LaZnSi in P63/mmc
functional: GGA-PBE
formation energy: -0.65 eV atom⁻¹

BaCa2Te3 in Cmcm
functional: GGA-PBE
formation energy: -1.53 eV atom⁻¹

CrMnO4 in P2_1/c
functional: r²SCAN+U
formation energy: -1.94 eV atom⁻¹

Hf3Nb2N4 in R-3m
functional: r²SCAN
formation energy: -1.55 eV atom⁻¹

K2HgCl6 in Fm-3m
functional: GGA-PBE
formation energy: -0.99 eV atom⁻¹

FeLiO2 in P4/mmm
functional: r²SCAN+U
formation energy: -1.88 eV atom⁻¹
measured: FeLiO2 (cubic, Fm-3m): formation enthalpy -769 kJ/mol (298 K)

Ag3Rb3Sb2 in R-3m
functional: r²SCAN
formation energy: -0.42 eV atom⁻¹

Al2NiLi2O5 in Cm
functional: r²SCAN
formation energy: -2.55 eV atom⁻¹

Cs4Cl5 in Cmmm
functional: GGA-PBE
formation energy: -1.79 eV atom⁻¹

RuCrLaNaO6 in P2_1
functional: r²SCAN+U
formation energy: -2.35 eV atom⁻¹

Mn2Cu3Si in P63/mmc
functional: r²SCAN
formation energy: -0.19 eV atom⁻¹

CoCuCs2S2Cl in Cccm
functional: r²SCAN
formation energy: -1.19 eV atom⁻¹